r²SCAN run on Cu₃Zn₃(AsO₄)₄ (space group P2₁/c, No. 14) finished: hole effective mass along b = 9.0 m_e, m_h* along a = 18 m_e
r²SCAN run on Rh₈SnSb₂ (space group Immm, No. 71), 119Sn Mössbauer spectrum finished: Sn isomer shift δ (vs. CaSnO₃ or SnO₂) = 1.30 mm/s, nuclear quadrupole splitting of Sn = 0.28 mm/s, principal EFG component V_zz at the Sn site = -3.36 ×10²¹ V/m², (V_xx − V_yy)/V_zz at the Sn site = 0.32
r²SCAN run on CaRuO₃ (space group R-3, No. 148) finished: largest spin magnetic moment in an atom-centered sphere = 1.08 μB
r²SCAN run on VW₂Mo (space group Immm, No. 71) finished: imaginary part of the interband dielectric function at 3 eV = 20, imaginary part of the interband dielectric function at 5 eV = 23
r²SCAN run on TiRhAu (space group Cmcm, No. 63) finished: Drude plasma energy ħΩ_p = 3.62 eV, square root of the mean-square Fermi velocity = 3.67 ×10⁵ m/s, bulk resistivity × electron mean free path = 15.4 ×10⁻¹⁶ Ω m², min. plasma freq. = 2.93 eV, highest plasma frequency ω_p in any direction = 4.09 eV, ρ_0λ along the best axis = 13.4 ×10⁻¹⁶ Ω m²
r2SCAN+rVV10 shifted to the HSE06 gap run on Ge3SeS2 (space group P21/m) finished: long-wavelength limit of the optical refractive index n_∞ = 3.53, high-frequency dielectric constant ε_∞ = 12.5, refractive index at 589 nm = 4.34, optical birefringence (λ → ∞) = 0.336, double refraction for 589 nm light = 0.851, photon energy hν at the 1 per micron onset of direct absorption = 1.32 eV
r²SCAN run on ScIrCuIn (space group F-43m) finished: real part of the dielectric constant at a wavelength of 633 nm = -0.13, imaginary dielectric function ε_2(633 nm) = 13
r2SCAN+rVV10 shifted to the HSE06 gap run on BaEu₂I₆ (space group P-31m, No. 162) finished: refractive index for 589 nm light polarised normal to the c axis = 1.87, index of refraction along c at a wavelength of 589 nm = 1.84
HSE run on K₃NbSe₄ (space group Pnma, No. 62) finished: calculated VBM–CBM gap = 2.7 eV
r²SCAN run on Zr₂Fe₃Sn (space group P6₃/mmc, No. 194) finished: resistivity–mean free path product along the worst axis = 23.6 ×10⁻¹⁶ Ω m², transport spin polarization P_t = 18 %
r²SCAN run on Al₃BC₃ (space group P6₃cm, No. 185) finished: n(Al 3p) per atom summed over filled states = 1.4, n(B 2p) per atom summed over filled states = 2.0, n(C 2p) per atom summed over filled states = 3.9, centroid of the occupied C 2p PDOS (E_VBM = 0) = -3.23 eV
r2SCAN+rVV10 run on Cs6HBr2Cl3 (space group C2/m) finished: hole effective mass along b = 5.6 m_e
r²SCAN run on Ta₂CoAs (space group P2₁/m, No. 11) finished: resistivity–mean free path product along the worst axis = 28.5 ×10⁻¹⁶ Ω m², transport spin polarization P_t = 22 %
r2SCAN+U run on Tl₂NiPdCl₆ (space group Fm-3m, No. 225) finished: net spin moment = 0.0 μ_B/atom
r²SCAN run on Y5RuPd2 (space group Pbam) finished: average Bader charge of Y = 1.44 e, average Bader charge of Ru = -2.78 e, average Bader charge of Pd = -2.21 e
r2SCAN+rVV10 run on Na₃CeSc₃Se₈ (space group R-3m, No. 166) finished: principal EFG component V_zz at the Sc site = 0.49 ×10²¹ V/m², (V_xx − V_yy)/V_zz at the Sc site = 0.58, Sc quadrupolar coupling magnitude = 2.61 MHz, highest Sc NQR frequency = 0.539 MHz